[hybrid DFT (HSE06)] Pb2CdSnSe4 [P2/m], Cu_Cd center, 1 in 4 (remark: doubtful: it includes the strain energy of another functional's geometry): substitution energy = 0.85 eV
[DFT-PBEsol] Pt2Ag3 [R-3m], Cd_Ag center (next to 6 Ag and 6 Pt), 1 in 21: substitution energy = -0.58 eV
[DFT (r2SCAN)] La5Ag2Sn [I4/mcm], Y_La center (12-fold site), 1 in 20: substitution energy = 0.00 eV
[DFT-PBEsol] Bi4Ta2O11 [P-1], Zr_Ta center (site 1 of 2), 1 in 4: substitution energy = 0.61 eV
[MACE-MPA-0 (machine-learned potential)] pyrite-type SnO2 [Pa-3], As substituting for O, 1 in 16: substitution energy = 6.49 eV
[DFT (r2SCAN)] BaRh2SnAs [I4mm], P_As center, 1 in 5: substitution energy = -0.53 eV
[PET-MAD-S 1.6 (machine-learned potential)] YPtSn [P31m], Ta_Y center, 1 in 9: substitution energy = 2.74 eV
[AM05] zinc-blende mercuric selenide [F-43m], Sn_Hg center, 1 in 16: substitution energy = 0.24 eV
[rev-vdW-DF2] tantalum heminitride (Ta2N) [P-31m], Na_Ta center, 1 in 18 (remark: doubtful: it includes the strain energy of another functional's geometry): substitution energy = 2.46 eV
[optPBE-vdW] 6H-BaFeO3 [P63/mmc], Mn substituting for Fe (site 2 of 2), 1 in 6: substitution energy = -1.30 eV
[DFT-PBEsol] La2PdAgSb4 [P-4m2], Au substituting for Pd, 1 in 4: substitution energy = 0.23 eV
[DFT-PBEsol] ScCu6Si2 [P4/mmm], Lu substituting for Sc, 1 in 4: substitution energy = -0.13 eV
[hybrid DFT (HSE06)] Y4AgSeS2 [P2/m], Cl_S center (site 2 of 2), 1 in 8: substitution energy = 1.94 eV
[BEEF-vdW] Sc3In2GaN6 [Pm], Zr_Sc center (site 3 of 3), 1 in 12 (remark: doubtful: it includes the strain energy of another functional's geometry): substitution energy = 0.65 eV
[MACE-MPA-0 (machine-learned potential)] HfZr2TiN2 [Amm2], S substituting for N (next to 2 Hf, 2 Ti and 2 Zr), 1 in 8: substitution energy = 1.24 eV
[r2SCAN+rVV10] Mg2AgInS4 [I-42m], Ga substituting for Mg, 1 in 10: substitution energy = 2.96 eV
[TM] AgCu2PS4 [Pmn21], Mn_P center, 1 in 4 (remark: doubtful: it includes the strain energy of another functional's geometry): substitution energy = -0.12 eV
[DFT-PBEsol] Ca2YCu4Ge4 [C2/m], Sr_Ca center, 1 in 6: substitution energy = 0.57 eV
[BEEF-vdW] RbTlIn2Cl4 [P2/m], Cs substituting for Rb, 1 in 4: substitution energy = 0.01 eV
[PET-OMat-S (machine-learned potential)] Ru2B3 [P63/mmc], Ag_Ru center, 1 in 16: substitution energy = 4.03 eV
[DFT-PBEsol] NbIrCo2 [P4/mmm], Fe_Co center, 1 in 16: substitution energy = 0.20 eV
[OFR2] MgLa3Al2 [P4/mmm], Ga_Al center, 1 in 8 (remark: doubtful: it includes the strain energy of another functional's geometry): substitution energy = -0.38 eV
[DFT-PBEsol] Mg4Pd3 [R-3], Li substituting for Pd, 1 in 12: substitution energy = 1.07 eV
[DFT-PBEsol] Zr2V3Cr [R-3m], Na_Zr center, 1 in 8: substitution energy = 3.63 eV